Calculated properties

Crystal	System	Method	Remark	Energy change on moving the solute from a substitutional site in bulk Al to the segregation site [eV]
Ni at the Σ3 (112)[1-10] symmetric tilt grain boundary in fcc Al	substituting for Al 2.1 Å from the boundary plane, one solute atom per 0.78 nm²	DFT (r2SCAN)	this method missed its lab check; may depend on the cell's size	-0.05